Simulation summary

## Al2O3(0001) (α phase, clean surface), surface Al atom (bonded to 3 O and H; 0.3 Å above the adsorbate-free surface's top heavy atom) beside intact adsorbed BH3, coverage 0.73 × 10¹⁴ cm⁻²
HSE06 ΔSCF on r2SCAN+rVV10 geometries results
remark: its lab check passed, but had no case like this; its calibration, in a metal, may not carry over
BE(Al 2p3/2) relative to E_vac of the surface prior to adsorption (single-line experimental calibration): 78.90 eV

## clean (10-10) surface of GaN, surface Ga atom (bonded to 3 N, and to Cl of the adsorbate; 0.2 Å below the adsorbate-free surface's top heavy atom; one of 2 alike) beside reacted SiCl4 (split into Cl3Si (on Ga and N) and Cl (on Ga)), coverage 1.01 × 10¹⁴ cm⁻²
r2SCAN ΔSCF on r2SCAN+rVV10 geometries results
remark: its lab check passed, but had no case like this; its calibration, in a metal, may not carry over; other products may be lower
BE(Ga 2p3/2) relative to E_vac of the surface prior to adsorption (single-line experimental calibration): 1121.99 eV

## TaCl5 over W(110) half covered by a (2×1) O adlayer in threefold hollows, coverage 0.88 per nm², reacted: split into TaCl3 (on O and W) and 2 × Cl (on W), 2 Ta-Cl bonds opened
vdW-DF2 results
remark: not checked against measurements; other products may be lower
reactive adsorption energy from the gas (negative if exothermic): -1.50 eV

## (0001) surface of β-Si3N4 bearing 6.0 NH2 and 6.0 NH per square nanometer, loss peak (mostly the Mo-N stretch of N bonded to Mo and Si) in the infrared difference spectrum (after less before, reacting groups only, field normal to the surface, 20 cm-1 line width) of the step N-MoCl4* + NH3 → N-MoCl3(NH2)* + HCl (earlier: MoCl5 binds at N-H and loses Cl as HCl; one surface proton had also moved), 1.5 nm² surface cell
r2SCAN+rVV10 results
remark: not checked against measurements; the product may have lower forms
equivalent single-line IR intensity of the bleach (peak-height basis, per cell): 140 km/mol

## N_O defect near the interface between amorphous Al2O3 and the amorphous InGaZnO4 beneath it, d = 0.4 Å from interface 2 into a-Al2O3, first shell 2 Al / 2 In
HSE results
remark: one site in one model; this method missed its lab check
isotropic HFCC (14N) of the atom with the largest spin population, charge state +4: 45.1 MHz

## rutile TiO2 in P42/mnm, Ir_{Ti}, charge +3, spin 1, about D2h symmetry, nucleus: Ti with 6 O at 1.91 to 2.09 Å, 3.65 Å from the atom with the most spin, mean of 4 alike
r2SCAN on HSE06 geometries results
remark: the ground state is unsure
Voronoi spin population of the atom: 0.001 electrons

## gaseous [GaI3]2, name: gallium triiodide dimer
G0W0@ωB97X-D3(BJ)//ωB97X-D3(BJ) results
remark: not checked against measurements
binding energy of occupied level 8 counted down from the HOMO, degenerate levels counted once: 11.1 eV
binding energy of occupied level 9 counted down from the HOMO, degenerate levels counted once: 11.4 eV
binding energy of occupied level 10 counted down from the HOMO, degenerate levels counted once: 12.2 eV
binding energy of occupied level 11 counted down from the HOMO, degenerate levels counted once: 12.2 eV
binding energy of occupied level 12 counted down from the HOMO, degenerate levels counted once: 15.0 eV
binding energy of occupied level 13 counted down from the HOMO, degenerate levels counted once: 21.0 eV

## InGaZnO4 in P2/m, Re_{Ga}, Ga and Zn ordered in rows, charge +2, spin 1, about Cs symmetry, nucleus: Zn with 4 O at 1.93 to 2.07 Å, 3.29 Å from the atom with the most spin, mean of 2 alike
DD-PBE0 on HSE06 geometries results
CQ(⁶⁷Zn): 14.6 MHz
Voronoi spin population of the atom: 0.005 electrons

## GaAlAs2 (P-4m2) with Zn on 6.25% of the Al sites (6.8×10²⁰ cm⁻³), ordered alloy, periodic array of neutral dopants, at the undoped r2SCAN lattice, no spin-orbit coupling
LAK on r2SCAN geometries results
remark: not checked against measurements
relative band velocity at EF (doped/undoped, with the dopant-array band-folding correction): 0.98
spectral weight retained by the unfolded band at EF: 91 %
Zn-projected weight of the band at EF: 3.2 %
Fermi-surface band character from the original atom on the dopant site, before substitution: 0.5 %

## thermal ALD of NiSi on Ni/Si-terminated NiSi(010) (axes b < a < c) from Ni(acac)2, then SiH3Cl, doses: 10 Pa for 2 s then 100 Pa for 10 s, with 5 s purges, acac: acetylacetonate
a mean-field microkinetic model on optB88-vdW//rev-vdW-DF2 (worse than guessing on published processes) results
remark: this model missed its lab check; the precursor already loosens a ligand as it lands; the model has no sink for the precursor's carbon, so any that stays limits growth; saturation is unsure, as dense layers rebuild the surface; no growth of NiSi, with solid SiO2 favoured; that may be false, as this functional puts deposition too far uphill
net number of Ni atoms deposited per unit area per cycle at 400 °C: 0.00 atoms/nm²
net number of Si atoms deposited per unit area per cycle at 400 °C: 0.00 atoms/nm²

## amorphous SiO2 with 1.4 free OH groups per nm², one impact of a neutral 50 eV Ar atom, incident at 55° from the normal, on a line that passes 1.36 Å from O 3.6 Å below the top and 1.60 Å from O 4.2 Å below the top, slab at 0 K
r²SCAN results
remark: not checked against measurements; a longer run might end differently; one trajectory, not a mean; a learned potential made the glass
irreversible energy change: relaxed slab with the Ar and all ejecta at rest, over the untouched slab and the free projectile: 5.15 eV

## AlHI2 adspecies on the Al termination of Ni2Al3(10-11)
optB88-vdW//rev-vdW-DF2 results
remark: the same calculation in rev-vdW-DF2 missed its lab check on binding energies
adsorption Gibbs free energy ΔG_ads(T, p) at T = 200 °C and p = 10 Pa, harmonic approximation: -1.45 eV
adsorption Gibbs free energy ΔG_ads(T, p) at T = 300 °C and p = 10 Pa, harmonic approximation: -1.18 eV
adsorption Gibbs free energy ΔG_ads(T, p) at T = 400 °C and p = 10 Pa, harmonic approximation: -0.92 eV

## the reaction CH3CH2OH* → CH2CH2OH* + H* on Ru(0001) precovered with 1.3 cod per nm², 1.59 nm² cell, cod: 1,5-cyclooctadiene
optB88-vdW//rev-vdW-DF2 results
remark: the same calculation in rev-vdW-DF2 missed its lab check on clean surfaces' barriers; it binds differently on the clean surface; the clean surface's cell may differ in width
change in transition-state energy from the clean surface, with both energies relative to the gas: 0.25 eV

## the reaction CH2C* → CHC* + H* on Al-terminated D023-ZrAl3(110)
optB88-vdW//rev-vdW-DF2 results
remark: the same calculation in rev-vdW-DF2 missed its lab check
energy barrier for the surface reaction from the adsorbed initial state: 1.22 eV

## amorphous In-Ga-Zn oxide (In:Ga:Zn = 3:1:2), O atom (bonded to 3 In and 1 Zn; 3.34 Å from the defect) at an O vacancy (charge +2; the missing O was bonded to 2 In and 1 Zn; nearest metals Zn at 2.2 Å, In at 2.3 Å, In at 2.4 Å, Zn at 2.7 Å and In at 3.0 Å)
r²SCAN results
remark: such values missed their lab check; a learned potential made the glass; includes a lasting rearrangement of the glass
NQCC C_Q for ¹⁷O: -2.37 MHz
η (EFG): 0.50

## wurtzite ZnO with Be on 8.33% of the cation sites, (0001) film at 0% biaxial strain, one quasi-random Zn44Be4O48 cell
r2SCAN+rVV10 results
Q_Bader(Be), mean: 1.76 e

## hydroxylated wurtzite ZnO(0001) (5.6 bridging OH/nm²), In atom (in C6H15InN; bonded to 2 C, and to 2 O of the surface) of the adsorbed product of the step O-H* + InMe2(dmp) → O-InMe(dmp)* + CH4 (dmp = 3-dimethylaminopropyl), coverage 0.92 × 10¹⁴ cm⁻²
PBEsol ΔSCF on r2SCAN+rVV10 geometries results
remark: not checked against measurements; the slab has an unscreened polarization field; the product may have lower forms
core-level In 3d5/2 binding-energy shift (relative to In bonded to 3 C and N in gaseous InMe2(dmp)): -1.81 eV

## h-BN in P63/mmc, Be on B's site next to C on B's site, at the measured lattice, charge -1, spin 1/2, about Cs symmetry, nucleus: N with 1 C at 1.42 Å and 2 B at 1.44 to 1.48 Å, 1.42 Å from the atom with the most spin
PBEsol on HSE06 geometries results
isotropic part of the nitrogen-14 hyperfine tensor: -5.82 MHz
axial part b of the ¹⁴N hyperfine interaction (A∥ = a_iso + 2b): 0.57 MHz
¹⁴N NQCC: 2.17 MHz
Voronoi spin population of the atom: 0.020 electrons

## vacancy-compensated Nd-doped ZrO2 (monoclinic, P21/c) with 6.25% Nd on cation sites and 1.56% vacancies on O sites, εxx = εyy = -2% referred to the polar phase's (001) plane, this phase's own lowest-energy orientation, one SQS realization, Zr30Nd2O63
r2SCAN+rVV10 results
remark: not checked against measurements
energy difference from the polar Pca2_1 film, E − E_film(Pca2_1): -4.7 meV per formula unit

## bixbyite In2O3 in Ia-3, Ir_{In}, charge +2, spin 1, on the In site with 6 O at a mean 2.18 Å, about Ci symmetry, nucleus: O with 1 Ir at 1.91 Å and 3 In at 2.27 to 2.40 Å, 1.91 Å from the atom with the most spin, mean of 2 alike
PBEsol on HSE06 geometries results
¹⁷O isotropic hyperfine coupling constant: -4.50 MHz
anisotropic ¹⁷O hyperfine coupling constant b (A∥ = a + 2b): 8.87 MHz
¹⁷O quadrupolar coupling constant CQ: -2.89 MHz
Voronoi spin population of the atom: 0.233 electrons

## SiO2 on Si3N4 (model 2), N atom (bonded to 3 Si at 1.73 to 1.77 Å; 3.2 Å from the defect's centre; 5.2 Å into the amorphous Si3N4 from the other interface) at a Si dangling bond (backed by three N) (charge -1; 5.4 Å into the amorphous Si3N4 from the interface) in a stack
PBEsol ΔSCF on HSE06 geometries results
remark: atoms' shifts narrowly missed their lab check; one small model of the interface; the defect has rebonded away from its first site
N 1s binding energy shift with respect to the same atom without the defect: -0.21 eV
initial-state contribution to the N 1s core-level shift relative to the same atom without the defect: -0.21 eV
final-state contribution to the N 1s core-level shift relative to the same atom without the defect: 0.00 eV

## RuSi in Pm-3m, Sc migration by the vacancy mechanism, on Si's site, paired with a vacancy of Si
r²SCAN results
remark: not checked against measurements
vacancy–solute binding energy, positive for attraction: -0.12 eV

## gaseous carbon tetrafluoride (CF4), C atom (bonded to 4 F), single molecule in vacuum
all-electron r2SCAN ΔSCF on r2SCAN+rVV10 geometries results
C 1s core-level shift with respect to C bound to 4 H atoms in gaseous CH4: 10.72 eV

## the gas-phase ligand exchange WH2Cp2 + AlI3 → WHCp2I + AlHI2
ωB97X-D3(BJ) results
W-I bond length in the first product (bond formed by the reaction): 2.77 Å
Mayer bond order of the new W-I bond in the first product: 0.82
q_Hirshfeld(W) in product 1: 0.23 e
d(Al–H) of the new bond in the second product: 1.57 Å
Mayer bond order of the new Al-H bond in the second product: 0.96
Hirshfeld charge of the aluminum atom in the second product: 0.41 e

## gaseous BiPh2, name: diphenylbismuth
binary-encounter-Bethe (BEB) theory on G0W0 levels//ωB97X-D3(BJ) results
remark: not checked against measurements
total electron ionization cross section at 50 eV: 32.9 Å²
total electron ionization cross section at 70 eV: 33.9 Å²
total electron ionization cross section at 100 eV: 32.3 Å²
total electron ionization cross section at 200 eV: 24.9 Å²
total electron ionization cross section at 500 eV: 14.3 Å²
total electron ionization cross section at 1000 eV: 8.60 Å²

## 4H-SiC in P63mc, N_{i}–S_{C} pair, 4H polytype, charge +1, C1 symmetry, local vibrational mode: the 2nd highest of 2 found about its light atoms
r²SCAN results
remark: may lie within the host's longitudinal optical band
harmonic vibrational frequency: 984 cm-1
ν̃_harm (¹⁴N → ¹⁵N at the defect's N): 976 cm-1
ω_harm (one ¹²C → ¹³C, 1.43 Å from defect N): 976 cm-1

## V_Ga near the interface of SiO2 on the polar faces of GaN, interface 2: N-polar GaN(000-1) against SiO2, site 3.9 Å into GaN with 4 N neighbours
r²SCAN results
remark: one site in one model; one charge is only metastable; the defect moves or rebonds away from this site; not converged with the cell's size; an unsure charge correction; the same calculation in HSE06 missed its lab check
+4/+3 CTL relative to the GaN VBM: -0.36 eV

## the aqueous conversion of [Pd(C2HO4)(H2O)3]⁺ (square planar, singlet, ligand bound by 1 carboxyl O, protonated at carboxyl O) to [Pd(C2HO4)(H2O)2]⁺ (square planar, singlet, ligand bound by 2 carboxyl O, protonated at carboxyl O), balanced by liquid water; ligand, in any protonation state: oxalate
LC-ωPBE-D3(BJ)/SMD//B3LYP-D4 with no outer waters results
remark: not checked against measurements
ΔG° at 25 °C: 3.9 kJ mol⁻¹

## amorphous Ga-Zn-O with Ga:Zn = 1:2, free of defects
LAK on r2SCAN geometries results
remark: such values missed their lab check; a learned potential made the glass
highest average absolute ⁶⁷Zn quadrupole coupling constant C_Q of 7 quenched models: 26.3 MHz
sample-to-sample 1σ of the mean ⁶⁷Zn quadrupolar coupling strength C_Q, 7 quenched samples: 2.0 MHz
average magnitude of the ⁷¹Ga quadrupole coupling constant C_Q, mean of 7 quenched samples: 15.2 MHz
gallium-71 mean absolute C_Q (min of 7 quenched samples): 14.0 MHz
average magnitude of the ⁷¹Ga quadrupole coupling constant C_Q, maximum of 7 quenched samples: 16.9 MHz
sample-to-sample 1σ of the mean ⁷¹Ga quadrupolar coupling strength C_Q, 7 quenched samples: 1.0 MHz

## HCOOH on bare h-La2O3(0001), coverage 0.83 per nm², reacted: split into CHO2 (on La) and H (on O), 1 O-H bond opened
ωB97M-V//r2SCAN+rVV10 results
remark: other products may be lower
reactive adsorption energy from the gas (negative if exothermic): -1.96 eV

## a regular Si-Si bond near the interface of SiO2 on Si(001) (model 2), 1.9 Å into the Si from interface 1, total charge 0, reaction: Si-Si + HCl → Si-Cl + H-Si
r²SCAN results
remark: one path at one site in one model; only H's modes are counted; not checked against measurements
forward-barrier shift from zero-point motion with hydrogen: -0.078 eV
ZPE correction to the forward barrier (D): -0.055 eV
zero-point energy correction to the reverse barrier for hydrogen: -0.086 eV
zero-point energy correction to the reverse barrier for deuterium: -0.061 eV
ZPE correction to ΔE_rxn with ordinary hydrogen (protium): 0.008 eV
ZPE correction to the reaction energy (D): 0.006 eV

## pre-reaction complex of the gas-phase silylation CoCl2 + SiH2Cl2 → Co(SiHCl2)Cl + HCl, quartet state
ωB97X-D3(BJ) results
separation of the hydrogen and chlorine atoms between which the reaction forms a bond: 3.02 Å
H–Cl Mayer BO (bond made in the reaction): 0.00